formula  space group  case  functional  remark  principal ¹⁴N hyperfine value (smallest in size) [MHz]  principal ¹⁴N hyperfine value (middle in size) [MHz]  principal ¹⁴N hyperfine value (largest in size) [MHz]  core-polarization part of the isotropic ¹⁴N hyperfine coupling [MHz]
β-Si3N4  P63/m  Al–O complex (Al(Si)–O(i)), charge +1, spin 1, about C1 symmetry, nucleus: N with 3 Si at 1.74 to 1.76 Å, 2.8 Å from the atom with the most spin  HSE06 hybrid DFT  -  0.56  0.59  12.5  -3.92
cubic BN  -  C substituting for N (C(N)), charge 0, spin 1/2, about C3v symmetry, nucleus: N with 4 B at 1.56 to 1.59 Å, 2.5 Å from the atom with the most spin, mean of 3 alike  HSE06 hybrid DFT  -  3.49  3.54  13.1  -3.05
wurtzite GaN  -  Mn substituting for Ga (Mn(Ga)), charge -1, spin 5/2, about C3v symmetry, nucleus: N with 3 Ga at 1.90 to 1.91 Å and 1 Mn at 2.07 Å, 2.07 Å from the atom with the most spin, mean of 3 alike  HSE06 hybrid DFT  -  0.70  0.80  1.71  -0.29
sinoite (Si2N2O)  -  Sn substituting for Si (Sn(Si)), charge -1, spin 1/2, about C1 symmetry, nucleus: N with 2 Si at 1.68 to 1.69 Å and 1 Sn at 2.11 Å, 2.11 Å from the atom with the most spin  HSE06 hybrid DFT  this charge is never the stable one  6.31  6.41  8.37  -0.34
w-AlN  -  vacancy on the Al sublattice (V(Al)), charge -1, spin 1, about Cs symmetry, nucleus: N with 4 Al at 1.89 to 1.93 Å, 2.88 Å from the atom with the most spin, mean of 3 alike  HSE06 hybrid DFT  -  0.90  0.93  4.03  -0.94
α-quartz SiO2  P3221  Mg on Si's site next to N on O's site, charge -1, spin 1, about C1 symmetry, nucleus: N with 1 Si at 1.76 Å and 1 Mg at 2.12 Å, part of the defect and with the most spin  HSE06 hybrid DFT  -  -27.6  38.0  38.7  -42.9
C  Fd-3m  NV center (N(C)–V(C)), charge -2, spin 1/2, about Cs symmetry, nucleus: N with 3 C at 1.46 Å, part of the defect, 2.73 Å from the atom with the most spin  HSE06 hybrid DFT  -  -2.30  -2.54  -2.93  -0.05
diamond cubic Si  Fd-3m  interstitial N next to interstitial O, charge 0, spin 1/2, about Cs symmetry, nucleus: N with 3 Si at 1.72 to 1.75 Å, part of the defect, 1.72 Å from the atom with the most spin  HSE06 hybrid DFT  this charge is never the stable one  6.16  6.40  8.85  -0.37
monoclinic HfO2  P21/c  interstitial H next to interstitial N, charge +1, spin 1/2, about C1 symmetry, nucleus: N with 1 H at 1.05 Å, 1 O at 1.35 Å and 4 Hf at 2.18 to 2.83 Å, part of the defect and with the most spin  HSE06 hybrid DFT  this charge is never the stable one  -6.37  -7.48  109  -38.4
3C-SiC  F-43m  interstitial N, 3C polytype, charge +2, spin 1/2, about C2v symmetry, nucleus: N with 1 C at 1.26 Å and 2 Si at 1.85 Å, part of the defect and with the most spin  HSE06 hybrid DFT  -  -5.44  -6.52  78.6  -28.8